Crystal; Case; Functional; Result
gaseous AuCl(PF3)⁻; doublet, anion of: chloro(trifluorophosphine)gold; ωB97X-D3(BJ); "Au-Cl distance 2.323 Å; Au-P distance 2.262 Å; Cl-Au-P angle 180 degrees"
gaseous AuCl(NH3); -; PBE0-D3(BJ); "Au-Cl distance (centre to ligand) 2.224 Å; Au-N distance (centre to ligand) 2.073 Å; intrinsic atomic orbital charge on the central Au 0.34 e; Bader charge on the central Au 0.27 e"
gaseous AuCl(PMe3); name: chloro(trimethylphosphine)gold; ωB97X-D3(BJ); "Au-Cl distance 2.277 Å; Au-P distance 2.230 Å; Cl-Au-P angle 180 degrees"
gaseous AuCl(PH3); name: chloro(phosphine)gold; ωB97X-D3(BJ); "Au-Cl distance 2.264 Å; Au-P distance 2.221 Å; Cl-Au-P angle 180 degrees"